DFT results

When SrLaNi2Sb2 (#164) is calculated with SevenNet-l3i5 (machine-learned potential), the elastic constant C44 is 31.11 GPa, the Poisson's ratio (Hill average) is 0.318, the longitudinal speed of sound in a polycrystal is 3.975 km/s, the transverse speed of sound in a polycrystal is 2.053 km/s and the elastic Debye temperature is 235.8 K.
When RuPtZnAl (#216) is calculated with HSE06, the elastic constant C44 is 124.1 GPa, the Poisson's ratio (Hill average) is 0.270, the longitudinal speed of sound in a polycrystal is 5.562 km/s, the transverse speed of sound in a polycrystal is 3.123 km/s and the elastic Debye temperature is 434.1 K.
When NaScRuH6 (#216) is calculated with PBEsol, the elastic constant C44 is 49.83 GPa, the Poisson's ratio (Hill average) is 0.226, the longitudinal speed of sound in a polycrystal is 6.143 km/s, the transverse speed of sound in a polycrystal is 3.653 km/s and the elastic Debye temperature is 595.1 K.
When CuAg4In3 (#187) is calculated with PET-OMat-S (machine-learned potential), the elastic constant C44 is 5.34 GPa, the Poisson's ratio (Hill average) is 0.414, the longitudinal speed of sound in a polycrystal is 2.947 km/s, the transverse speed of sound in a polycrystal is 1.127 km/s and the elastic Debye temperature is 139.1 K.